r²SCAN run on ZrPbO3 (space group No. 55), carbon at an interstitial site (C_i) finished: minimum C–O interatomic distance in charge state +4 = 1.29 Å, minimum C–O interatomic distance in charge state -2 = 1.47 Å
r²SCAN run on Aurivillius-phase Ta2Bi2SrO9 (space group No. 36), carbon incorporated on the bismuth sublattice (C_Bi) finished: minimum C–O interatomic distance in charge state +1 = 1.26 Å, C off-site displacement, q = +1 = 1.60 Å, minimum C–O interatomic distance in charge state -1 = 1.15 Å, C off-site displacement, q = -1 = 0.40 Å